Simulation summary

| Compound | Space group | System | Theory | Remark | Electron affinity (EA) [eV] |
|---|---|---|---|---|---|
| NaAlP2Se6 | C2 | sheet, 1 layer | HSE06+D3 | - | 3.57 |
| Ba$_{3}$IrO$_{6}$ | C2/m, monoclinic | (010) face, t$_{film}$ = 12.0 Å | DFT-r2SCAN | not the ground state | 3.41 |
| antifluorite K$_{2}$Po | - | (111) face, t$_{film}$ = 19.1 Å | WC | - | 1.90 |
| Bi$_{2}$Sb$_{2}$Te$_{3}$ | R-3m, rhombohedral | (11-20) face, t$_{film}$ = 8.7 Å | PBEsol+D3(BJ) | - | 4.28 |
| Ga2BN3 | Imm2 | (100) surface, 5.9 Å film | r²SCAN+rVV10 | - | 3.41 |
| SnNb$_{2}$O$_{6}$ | C2/c, monoclinic | (001) face, t$_{film}$ = 11.1 Å | rev-vdW-DF2 | - | 4.59 |
| Li$_{6}$S$_{2}$Se | I4/mmm, tetragonal | (101) face, t$_{film}$ = 4.0 Å | DFT-HSE06 | - | 1.52 |
| Cd$_{2}$ZnWO$_{6}$ | P2$_{1}$/c, monoclinic | (010) face, t$_{film}$ = 5.5 Å | DFT-PBEsol | - | 4.33 |
| FeNb$_{2}$O$_{6}$ | C2/m, monoclinic | (001) face, t$_{film}$ = 11.9 Å | LDA+U | - | 3.15 |
| PbFAt | P4/nmm, tetragonal | freestanding sheet, N = 2 layers | rev-vdW-DF2 | - | 4.45 |
| BaIn2Te4 | P4/nbm | (101) surface, 13.6 Å film | vdW-DF3-opt2 | - | 4.36 |
| BaZn$_{2}$Sb$_{2}$ | Pnma, orthorhombic | (010) face, t$_{film}$ = 9.0 Å | DFT-PBEsol | - | 3.10 |
| PtS2 | R-3m | sheet, 1 layer | DFT (LDA) | - | 4.78 |
| BaThSb$_{2}$ | R-3m, rhombohedral | (11-20) face, t$_{film}$ = 11.5 Å | DFT-HSE06 | - | 3.28 |
| In2Al3P2As3 | Imm2 | (100) surface, 4.1 Å film | DFT-HSE06 | - | 3.38 |
| Y$_{2}$CBr$_{2}$ | R-3m, rhombohedral | freestanding sheet, N = 3 layers | HSEsol+SOC | - | 4.67 |
| CaY$_{2}$Se$_{4}$ | Imma, orthorhombic | (110) face, t$_{film}$ = 14.5 Å | r²SCAN+rVV10 | - | 3.59 |
| Lu$_{2}$O$_{2}$Se | P-3m1, trigonal | (11-20) face, t$_{film}$ = 5.6 Å | DFT-HSE06 | - | 2.26 |
| MgCd$_{2}$SSe$_{2}$ | Cmc2$_{1}$, orthorhombic | (100) face, t$_{film}$ = 6.3 Å | DFT-r2SCAN | - | 3.74 |
| Pt2S3Se | - | neutral S-on-Se antisite in a sheet, 36-atom cell | DFT (LDA) | doubtful | 4.73 |
| ZrBrCl | - | Se substituting for Cl in a sheet, 25% Se | DFT-HSE06 | doubtful | 4.34 |
| PtSSe | Pm, monoclinic | freestanding sheet, 1-layer | DFT-PBEsol | - | 4.42 |
| GeO | Pmn2$_{1}$, orthorhombic | freestanding sheet, N = 2 layers | DFT (LDA) | - | 3.47 |
| BeCdHgTe$_{3}$ | Cm, monoclinic | (010) face, t$_{film}$ = 8.7 Å | HISS+SOC | - | 3.38 |
| Mo$_{3}$S$_{5}$Te | - | freestanding sheet | DFT-HSE06 | doubtful | 3.48 |
| Tl2HfSe3 | P21/m | sheet, 2 layers | DFT-HSE06 | - | 2.94 |
| SrV$_{3}$O$_{8}$ | C2/m, monoclinic | (100) face, t$_{film}$ = 8.6 Å | DFT-PBEsol | - | 5.07 |
| scheelite-type CaMoO$_{4}$ | - | (101) face, t$_{film}$ = 9.5 Å | DFT-PBEsol | - | 2.50 |
| K2NaBi | P63/mmc | (10-10) surface, 9.8 Å film | HISS | - | 2.33 |
| Cs$_{2}$MnBr$_{6}$ | - | (111)-oriented film, thickness ≈ 12 Å, indices referred to the ordered cell, Tl substituted for the outermost Cs | N12-SX | - | 5.24 |
| Be$_{2}$Zn$_{3}$SSe$_{4}$ | I-4m2, tetragonal | (100) face, t$_{film}$ = 7.6 Å | r²SCAN+rVV10 | - | 3.13 |
| CaBi$_{2}$S$_{4}$ | - | neutral S vacancy (6-fold site) in a sheet, 28-atom supercell | SG4 | doubtful | 5.01 |